First-principles data

O adsorbed on monolayer Co on Ni(111) under -2% strain
functional: BEEF-vdW (Quantum ESPRESSO, free layers: 2, k points: 12, layers: 4)
adsorption energy E_ads of the O added between 1/2 and 1 ML: -0.63 eV

O adsorbed on monolayer Pt on Pd(111) under +4% strain
functional: the mean of r2SCAN and BEEF-vdW
adsorption energy E_ads of the O added between 1/2 and 1 ML: 0.07 eV
energy to exchange the top two layers with adsorbed oxygen: -0.078 eV per atom

oxygen on Cr(110) at +3% strain
functional: r2SCAN (our DFT code, four layers)
adsorption energy E_ads of the O added between 1/2 and 1 ML: -3.29 eV

O on a monolayer Al skin over a Mo interlayer on Al(111)
functional: RPA (GPAW, cutoff ev: 600)
adsorption energy E_ads of the O added between 1/2 and 1 ML: -5.28 eV

O on W/Mo/W(110) (ε = +1%)
functional: r2SCAN (VASP, four layers)
adsorption energy E_ads of the O added between 1/2 and 1 ML: -3.74 eV

oxygen adsorbed on +2%-strained V(110) with a subsurface Nb layer
functional: the mean of r2SCAN and BEEF-vdW
remark: a layer is far from its own lattice
adsorption energy E_ads of the O added between 1/2 and 1 ML: -3.91 eV
energy to exchange the top two layers with adsorbed oxygen: 0.096 eV per atom

O on Nb/Ir/Nb(110) (ε = -2%)
functional: RPA (VASP)
adsorption energy E_ads of the O added between 1/2 and 1 ML: -4.01 eV

oxygen on Os(0001) at +5% strain
functional: BEEF-vdW (Quantum ESPRESSO, free layers: 3, k points: 12, layers: 7)
adsorption energy E_ads of the O added between 1/2 and 1 ML: -1.83 eV

O adsorbed on monolayer Al on Ag(111) under +3% strain
functional: HSE06 (our DFT code, free layers: 3, k points: 16, layers: 6)
adsorption energy E_ads of the O added between 1/2 and 1 ML: -5.53 eV

O on Re/Ru/Re(0001) (ε = +2%)
functional: HSE06 (our DFT code, free layers: 2, k points: 12, layers: 4)
adsorption energy E_ads of the O added between 1/2 and 1 ML: -3.40 eV